DFT results

AcGaTiO₅ (C2/c, monoclinic); r2SCAN; distance to the next valence band 0.00 eV
Ti₄ON₃ (Pm-3m, cubic); r2SCAN; mean interband ε2 from 800 to 2500 nm 14
MnTi₃Sn₂(PO₄)₆ (R3, rhombohedral), recoil-free γ-ray resonance absorption by tin-119; r2SCAN; mean isomer shift against CaSnO3 or SnO2 3.71 mm/s
Rb3LiCu2F9 (P-3m1); r2SCAN; theoretical least direct gap 0.66 eV
ErPdAl (Pnma); r2SCAN (remark: metallic, and in good metals electrons carry most of the heat); electronic thermal conductivity by Wiedemann Franz at 300 K 27 W/(m K); bulk over shear modulus 2.97; longitudinal sound speed 4.27 km/s; transverse sound speed 2.06 km/s; mean sound speed 2.31 km/s; Debye temperature 257 K; minimum lattice thermal conductivity 0.65 W/(m K)
CsRbZn₂Sb₂ (P-3m1, trigonal); r2SCAN+rVV10; theoretical band gap 0.88 eV
CeAm2O4 (Pbam); r2SCAN+U; theoretical band gap with spin-orbit coupling 0.00 eV
LiGaVO4 (C2/m); r2SCAN+U shifted to the HSE06 gap; refractive index at 589 nm (along b) 2.04; refractive index at 589 nm (at 21° from a) 2.20; refractive index at 589 nm (at 14° from c) 2.24
Tl2Np2HfS6 (C2/m); r2SCAN+rVV10; net magnetic moment 0.00 μB per atom
Mg₅AgAu₃ (P6₃/mcm, hexagonal); r2SCAN; states at the Fermi level per eV per atom of its element (Ag 4d) 0.022; states at the Fermi level per eV per atom of its element (Au 5d) 0.032
La₃Ag₄Zn₄ (Immm, orthorhombic); r2SCAN; states at the Fermi level 0.79 per eV per atom
Mn₃O₄F₂ (P2₁/c, monoclinic); r2SCAN+U; bulk over shear modulus 2.30; longitudinal sound speed 7.16 km/s; transverse sound speed 3.76 km/s; mean sound speed 4.20 km/s; Debye temperature 571 K; minimum lattice thermal conductivity 1.7 W/(m K)